r²SCAN+U predicts that Ru2WO6 in Pmn21 has an average volume per atom of 11.0 Å³ per atom.
r²SCAN predicts that Hf<sub>2</sub>PdO<sub>5</sub> in P1 has an average volume per atom of 12.1 Å³ per atom.